DFT results

formula	space group	functional	calculated energy band gap [eV]
β-Ge$_{3}$N$_{4}$	P6$_{3}$/m	HSE06@PBE	3.60